According to r2SCAN meta-GGA, a neutral Ta monovacancy (site 3 of 3) in TiTa3NbC5 (Cm) (30-atom simulation cell) has an average displacement of first-nearest-neighbor atoms away from the defect site of 0.064 Å and a largest displacement of a host atom of 0.138 Å.